an O vacancy with added N near the interface of monoclinic HfO2(001) on amorphous SiO2 (depth in a-SiO2 = 0.6 Å, relative to interface 1) was studied in HSE06 (remark: one site in one model; a metastable level; the defect moves or rebonds away from this site; includes a wider rearrangement of the stack; this method missed its lab check), where its height of the +1/0 charge-state transition level above the valence band maximum of monoclinic HfO2 equals 3.30 eV.